First-principles data

crystal  symmetry  theory  net magnetic moment [μB/atom]
ScOsSi  P4/nmm  r²SCAN  0.00
Ru4SiAs  P21/m, no. 11  PBE  0.00
BaHg2CdS4  I222, no. 23  r2SCAN+rVV10  0.00
WP2  Cmc21  PBE  0.00
Ca3IrC  Immm  r2SCAN+rVV10  0.00
Hf4NS  P63/mmc  r²SCAN  0.00
TlTe  Fm-3m, no. 225  PBE  0.00
K4AgBr5  R-3m, no. 166  r2SCAN+rVV10  0.00